Within HSE06, Sn5SiN8 (Pm) is found to have an enthalpy of mixing ΔH_mix from the P63/m end members Si3N4 and Sn3N4 of 81.54 meV atom⁻¹.